We ran AM05 on NiCoSi2 in P4mm and found that its E_f is -0.60 eV per atom.